DFT results

Within HSE06, the (100) surface of ThCl4 [I41/a] (6.4 Å film) (remark: doubtful: the cells may differ in a second way, such as a distortion that only some of them made, so their differences needn't come from the stated change) is found to have a calculated direct band gap of 5.926 eV. Within r2SCAN, Ga2 Mn1 Pd3 (110) [P4/mmm, no. 123] (8.9 Å thin film) is found to have a mean distance to the closest neighbouring atom of 2.595 Å, a geometric slab thickness excluding atomic radii of 6.978 Å and a min. internuclear distance of 2.523 Å. Within HSE06, ThPbI6 [P-31c] is found to have a lattice parameter along the a axis of 7.798 Å and a unit cell dimension c of 14.26 Å. Within PET-OMat-S+D3(BJ) (machine-learned potential), Zr2I2BrCl [P1] is found to have an atomic volume of 28.1 A^3/atom. Al5 In2 P3 Sb4 [R3m, no. 160] was studied in MACE-MPA-0 (machine-learned potential), where its elastic constant C44 equals 21.08 GPa, its isotropic Poisson ratio (VRH) equals 0.324 and its theoretical Vickers hardness (H_v, empirical model) equals 3.660 GPa. Ca1 Sc4 Zn5 (101) [P4/mmm, no. 123] (6.6 Å thin film) was studied in PBEsol, where its E_vac − E_F equals 3.44 eV. K1 Li2 Sb1 (100) [Pmmn, no. 59] (14.2 Å thin film) was studied in HISS+SOC, where its ionization potential (IP) equals 4.14 eV. Ge2 Sn1 (001) [Cmcm, no. 63] (6.9 Å film with H-terminated surfaces) was studied in r2SCAN, where its nucleus-to-nucleus film thickness excluding hydrogen atoms equals 4.588 Å and its minimum interatomic distance excluding H atoms equals 2.456 Å. I3 In2 Na1 (001) [Immm, no. 71] (14.3 Å thin film) was studied in r2SCAN, where its calculated E_gap equals 2.11 eV. O16 Ti1 V7 [P1, no. 1] was studied in HSE12s, where its largest atomic spin magnetic moment equals 0.866 μ_B. Within r2SCAN, Cd2 Hg1 S2 Te1 [I-4m2, no. 119] is found to have a calculated width of the largest electronic gap close to E_F of 0.529 eV and a calculated E_gap (HOMO-LUMO) of 0.529 eV. Within LDA, a neutral missing antimony atom (VSb) in ordered GaP0.25As0.5Sb0.25 [Amm2, no. 38] (32-atom host supercell) (remark: doubtful: the moment doesn't fit the electron count, so bands are partly filled on this k-mesh) is found to have a calculated E_gap (HOMO-LUMO) of 0.000 eV. A neutral missing gallium atom (VGa) (site 1 of 3) in ordered In0.625Ga0.375Se [Pm, no. 6] (32-atom host supercell) was studied in r2SCAN+D3(BJ), where its largest atomic spin magnetic moment equals 0.106 μ_B. A neutral S vacancy (next to 2 Ti and 1 W) in Ti2WMoS8 [Pmm2] (24-atom cell) was studied in r2SCAN+SOC, where its electronic density of states near the Fermi level (within about 0.4 eV) equals 0.415 states/eV per atom. Within HSE06, a substitutional zinc impurity at the indium site (ZnIn) (site 2 of 2) in ordered In0.875Al0.125As [I-4m2, no. 119] (1/14 substitution) is found to have a calculated width of the largest electronic gap close to E_F of 0.684 eV and a calculated E_gap (HOMO-LUMO) of 0.000 eV. Within PBEsol, Fe4 Ga1 Hf5 [P4/mmm, no. 123] is found to have an elastic constant C33 of 222.9 GPa, an elastic constant C44 of 64.79 GPa, a largest atomic spin magnetic moment of 0.675 μ_B, an isotropic Poisson ratio (VRH) of 0.331, an isotropic aggregate V_P of 4.448 km s⁻¹ and a polycrystalline transverse sound velocity of 2.236 km s⁻¹. Within HSE06, a neutral As-on-Rh antisite in ZrRhAs [F-43m] (24-atom cell) is found to have a calculated width of the largest electronic gap close to E_F of 0.654 eV and a calculated E_gap (HOMO-LUMO) of 0.654 eV. Within HSE06, a neutral nitrogen-on-carbon antisite defect (NC) (site 1 of 2) in C4 N1 Zr5 [Immm, no. 71] (30-atom host supercell) is found to have an electronic density of states near the Fermi level (within about 0.4 eV) of 0.138 states/eV per atom. Within PBEsol, Al2 Ir1 Mg4 Pt1 (11-20) [P-6m2, no. 187] (6.5 Å thin film) (remark: doubtful) is found to have an electronic density of states near the Fermi level (within about 0.2 eV) of 0.528 states/eV per atom. The (11-20) surface of LaZn2As2 [P-3m1] (8.5 Å film) was studied in HSEsol, where its E_vac − E_F equals 3.37 eV. Al4 Co1 Cu2 (110) [C2/m, no. 12] (7.9 Å thin film) was studied in PBEsol, where its E_vac − E_F equals 4.33 eV. Within PBEsol, Cu substituting for Zn in CaZnGe [P63/mmc] (1 in 8) is found to have an electronic density of states near the Fermi level (within about 0.4 eV) of 0.248 states/eV per atom. A neutral Se vacancy in Pb7SnS4Se4 [P2/m] (32-atom cell, from the pure elements) was studied in OFR2 (remark: doubtful), where its defect formation energy equals 2.33 eV. Within CHGNet 0.3.0 (machine-learned potential), the (001) surface of RhCo3Ni2Al6 [C2/m] (6.1 Å film) is found to have a surface energy γ of 1.20 J/m^2. Ca1 Mg3 O12 Ti4 [Pm, no. 6] was studied in PBEsol, where its formation energy from the elements equals -3.06 eV/atom. Within BLYP, Mo1 Si1 Zr1 (100) [Pnma, no. 62] (6.9 Å thin film) is found to have an E_vac − E_F of 2.16 eV. Within r2SCAN, Zn substituting for Al (site 1 of 2) in TiCoAl [P63/mmc] (1 in 12) is found to have a lattice parameter along the a axis of 4.174 Å, a unit cell dimension c of 10.68 Å, an average distance from the dopant site to its 14 nearest neighbors of 2.726 Å and a change in average atomic volume of -0.180 %. As1 N1 Sr2 Zn1 [P21/m, no. 11] was studied in MS-PBEl, where its hole eff. mass (directional harmonic avg.) equals 0.216 m0. In1 Mn7 N2 [P4/mmm, no. 123] was studied in r2SCAN, where its electronic density of states near the Fermi level (within about 0.4 eV) equals 0.538 states/eV per atom, its spin polarisation near the Fermi level equals -45.81 % and its largest atomic spin magnetic moment equals 3.801 μ_B. Within PBEsol, matlockite-type BaFI (100) (11.5 Å thin film) is found to have a calculated direct band gap of 3.661 eV. Within LDA, Ag2 Ge1 Hg1 Se2 Te2 (110) [Fmm2, no. 42] (6.1 Å thin film) (remark: doubtful: the cells may differ in a second way, such as a distortion that only some of them made, so their differences needn't come from the stated change) is found to have an ionization potential (IP) of 5.44 eV. A neutral lanthanum interstitial (La_i) in La1 N2 [I4/mmm, no. 139] (24-atom host supercell) was studied in HSE06, where its electronic density of states near the Fermi level (within about 0.4 eV) equals 0.340 states/eV per atom.